DFT-HSE06 predicts that Cl8EuFe2 [P2/c, No. 13] has a sizes of the largest moments within atomic spheres (Eu) of 6.83 μB, a sizes of the largest moments within atomic spheres (Fe) of 3.94 μB and a sizes of the largest moments within atomic spheres (Cl) of 0.15 μB.